First-principles data

formula  symmetry  case  functional  remark  result
the reaction CHCHCHC* → CHCHC* + CH* on Ni/Si-terminated NiSi(010) (axes b < a < c)  -  -  RPBE//rev-vdW-DF2  not checked against measurements; the surface itself rearranges  energy change of the surface reaction, each species adsorbed on its own 0.14 eV
α-Al2O3  R-3c  interstitial O, charge +1, spin 1/2, about C1 symmetry, nucleus: O with 4 Al at 1.87 to 1.99 Å, 2.34 Å from the atom with the most spin  r²SCAN on HSE06 geometries  in a test radical the isotropic part was over 25% off the all-electron value  isotropic hyperfine parameter a for ¹⁷O -8.54 MHz; electron–nuclear dipolar coupling constant T for ¹⁷O (A∥ = A_iso + 2T) -8.04 MHz
cubic (zinc blende) Al₀.₆₇Sc₀.₃₃N with 6.25 cation% substitutional Zn and compensating N vacancies (2.08% of N sites)  -  stress-free, one quasi-random Al29Sc16Zn3N47 cell  r²SCAN+rVV10  the same calculation in HSE06 missed its lab check  calculated energy band gap (counting any defect levels) 0.9 eV
pristine cobalt (0001) substrate  -  Ru atom (in C10H9Ru; bonded to 10 C) of reacted RuCp2 (split into C10H9Ru (on Co) and H (on Co)), coverage 1.19 per nm²  RPBE ΔSCF on r²SCAN+rVV10 geometries  not checked against measurements; other products may be lower; less sure for a transition metal in a compound  core-level Ru 3d5/2 binding-energy shift (relative to Ru bonded to 10 C in gaseous RuCp2, after adding the adsorbate-free surface's work function) -0.44 eV
reaction RhCp(CO)2* → Rh(cyclo[CCHCHCHCH])(CO)2* + H* on Rh(111) precovered with 5.7 CO per nm²  -  1.57 nm² cell  optB88-vdW//rev-vdW-DF2  the same calculation in rev-vdW-DF2 missed its lab check on clean surfaces' barriers; the barrier may be too high, as the path starts above the reactants' lowest state  activation barrier relative to the adsorbed reactant 1.01 eV; ETS − E(separately adsorbed products) 1.35 eV; TS energy vs. gas-phase reactant -2.46 eV
bare Mo(110)  -  reaction ZnEt2 → ZnEt* + Et* (ZnEt2 = diethylzinc), 1.12 nm² cell  rev-vdW-DF2//r²SCAN+rVV10  not checked against measurements  reaction energy with the products still adsorbed, referenced to the separated reactants -2.42 eV
methylated amorphous SiO2 (a model of SiOCH), with 2.8 Si-CH3 and 1.4 OH per nm²  -  chlorotrimethylsilane adsorbed, 1.45 nm² cell  transition-state theory on ωB97M-V//r²SCAN+rVV10  not checked against measurements; one patch of a glass that a learned potential made; the slab may have a lower form  Arrhenius activation energy Ea,des for desorption of the intact molecule, T = 250 °C 0.53 eV; log10 of the first-order rate constant for molecular desorption in s⁻¹ at 150 °C 9.9; log10 of the first-order rate constant for molecular desorption in s⁻¹ at 250 °C 11.2; log10 of the first-order rate constant for molecular desorption in s⁻¹ at 350 °C 12.0; log10 of the first-order rate constant for molecular desorption in s⁻¹ at 450 °C 12.5
amorphous InGaZnO4  -  H atom (neighbours Zn at 1.98 Å (which has 4 O); nearest O at 2.37 and 2.39 Å) with the most spin in its sphere at interstitial H (charge 0; as H on metal; nearest metals Zn at 2.0 Å, Ga at 2.3 Å, Ga at 2.5 Å, Zn at 2.6 Å and Zn at 2.7 Å)  HSE06 on r²SCAN geometries  a learned potential made the glass; the structure isn't a minimum in HSE06; this form is never the stable one in HSE06  ¹H isotropic hyperfine parameter a 1171 MHz; smallest-magnitude eigenvalue of the ¹H hyperfine matrix 1169 MHz; ¹H A-tensor principal value (middle by absolute value) 1171 MHz; largest-magnitude principal value of the ¹H hyperfine tensor 1173 MHz
wurtzite ZnO  P63mc  F on O's site next to a vacancy of Zn, charge 0, spin 1/2, about C1 symmetry, nucleus: O with 4 Zn at 1.96 to 1.99 Å, 3.02 Å from the atom with the most spin  r²SCAN on HSE06 geometries  in a test radical the isotropic part was over 25% off the all-electron value  isotropic hyperfine parameter a for ¹⁷O -3.58 MHz; electron–nuclear dipolar coupling constant T for ¹⁷O (A∥ = A_iso + 2T) -6.59 MHz
breakdown of Sc(C₂H₅)Br₂ already adsorbed on Al/Sc-terminated Al₃Sc(111) into ScBr₂* and C₂H₅*  -  -  harmonic transition-state theory on rev-vdW-DF2  this method missed its lab check on barriers  base-10 logarithm of the forward reaction rate constant in s⁻¹ at 200 °C 7.2; base-10 logarithm of the forward reaction rate constant in s⁻¹ at 300 °C 8.2; base-10 logarithm of the forward reaction rate constant in s⁻¹ at 400 °C 8.9; log10 of the site-normalized backward rate constant in s⁻¹ at unit coverages, 300 °C 9.9
N on O's site in amorphous In-Ga-Zn oxide (In:Ga:Zn = 3:2:1)  -  at an O site originally bonded to Ga at 1.85 Å, Ga at 1.97 Å, In at 2.25 Å, In at 2.63 Å  HSE06  a learned potential made the glass; not checked against measurements, and a related check on crystals missed; a single hole may be bound too weakly; one site in one model; includes a lasting rearrangement of the glass  effective U of the defect -0.03 eV
Ta2Si  I4/mcm  -  PBEsol + Boltzmann transport  the same calculation in r2SCAN missed its lab check  ρa(373 K), phonon-limited 56.4 μΩ·cm; ρc(373 K), phonon-limited 35.6 μΩ·cm; average electrical resistivity over crystal directions at 373 K, phonon scattering only 47.2 μΩ·cm
gaseous HfMeF3⁺  -  doublet, cation of: trifluoro(methyl)hafnium  ωB97X-D3(BJ)  -  Hf–C interatomic distance 2.505 Å; r(Hf-F) (center to ligand) 1.864 Å; C-Hf-F bond angle (min.) 105 deg; ∠(C–Hf–F)_max 106 deg; narrowest F–Hf–F angle 113 deg; largest ∠F–Hf–F 114 deg
Ru(0001)-(2×2) with 0.25 ML of O in hcp sites  -  C atom (bonded to H and 2 C, and to O of the surface) of intact adsorbed benzaldehyde, coverage 0.99 per nm²  PBEsol ΔSCF on r²SCAN+rVV10 geometries  not checked against measurements; a bond of the surface opens  core-level C 1s binding-energy shift (relative to C bonded to H and 2 C in gaseous benzaldehyde, 1.39 and 1.39 Å from its heavy neighbours, after adding the adsorbate-free surface's work function) 0.31 eV
Cl-for-Ti substitution at the (101) twin boundary of C54-TiSi₂  -  1.24 solute atoms per nm², with a the shortest axis and c the longest  r²SCAN + Landauer transport  this method missed its lab check on pure metals' clean boundaries; may not be converged  increase in resistance-area product over the clean boundary 0.598 fΩ m²; specific resistance 1.58 fΩ m²; mean electron reflection probability 50.4 %; areal Landauer conductance 0.3190 ×10¹⁵ S/m²
Si-I  -  (B_Si + Cᵢ) complex, charge 0, spin 1/2, about C2v symmetry, nucleus: Si with 4 Si at 2.34 to 2.36 Å, 4.55 Å from the atom with the most spin, mean of 4 alike  DD-PBE0 on HSE06 geometries  -  site spin magnetisation (Voronoi-cell integration) 0.013 electrons
rutile TiO2 with 2 Al for Ti and 1 O vacancy in 16 formula units  -  lowest arrangement found, (110) film strained 50% of the way to the lattice of MoO2, space group Cm, the ideal rutile cell's axes a ≤ b  r²SCAN+rVV10  not checked against measurements; the rutile cell can't hold a distortion that may lower it; for one orientation of the dopants; the cell is polar, so this may be a frozen ferroelectric's response; undoped rutile TiO2 comes out much too soft; includes local shifts around the defects  ionic polarization calculated from formal charges 8.5 μC/cm²
a free-standing (111) film of 5 cation layers cut from polar orthorhombic (Pca21) HfO2  -  polar axis c, with 1 × (OH⁻ added on the positive face and H⁺ added on the negative face) per 45 Å² cell  LDA on r²SCAN+rVV10 geometries  not checked against measurements; sensitive to the arrangement of H  vacuum level (VL) offset of the +P face with respect to the −P face 0.44 eV
monoclinic ZrO2  P21/c  interstitial F, net spin 1 μB at charge 0 and 0 μB at charge -1, in a metastable form at charge -1  DD-r²SCAN  such values missed their lab check  spectral width of the emission at T = 0 K (e⁻ capture, initial q = 0) 0.66 eV
bare RuAl(110) surface  -  surface Ru atom (bonded to 6 Al and 4 Ru, and to Cl of the adsorbate; 0.1 Å above the adsorbate-free surface's top heavy atom; one of 3 alike) beside intact adsorbed MoOCl4, coverage 1.00 per nm²  r²SCAN on r²SCAN+rVV10 geometries  at best metastable, as a reacted form is lower  ground-state Bader charge of Ru -1.59 e; QTAIM charge of Ru in the presence of the core hole, including the hole's charge -1.45 e; spread of initial-state Ru 3d5/2 binding-energy shifts over like sites (maximum minus minimum) 0.05 eV
La₇Ir₃  P6₃mc, #186  r2SCAN structure  LAK + Boltzmann transport with a constant mean free path  the same calculation in r2SCAN missed its lab check  weak-field ordinary Hall coefficient at 295 K with the magnetic field along the a axis 3.40 ×10⁻¹⁰ m³/C; ordinary Hall resistivity per unit field ρH/B at 295 K for weak B along c (negative for electron-like conduction) 3.23 ×10⁻¹⁰ m³/C; directional mean of the ordinary Hall coefficient for ωcτ ≪ 1 at 295 K (RH < 0 for electrons) 3.34 ×10⁻¹⁰ m³/C
gas-phase dissociative ionization e⁻ + SiCl3(OiPr) → SiCl3 + OiPr⁺ (rearranged) + 2 e⁻  -  -  r²SCAN-D4//ωB97X-D3(BJ)  not checked against measurements  reaction threshold energy from thermochemistry at 0 K 10.45 eV
Ce-doped monoclinic ZrO₂ (P21/c) with 6.25% of cation sites substituted  -  clamped to the polar phase's (111) plane at +1% biaxial strain, in its own lowest orientation, one quasi-random Zr30Ce2O64 cell  r²SCAN+rVV10  -  density 6.172 g/cm^3; effective polar-mode frequency 331 cm⁻¹
Gd-doped wurtzite GaN with Gd on 33.3% of cation sites  -  (0001) film at 0% biaxial strain, one quasi-random Ga32Gd16N48 cell  r²SCAN+rVV10  not checked against measurements  kt2 (electromechanical coupling) 7.8 %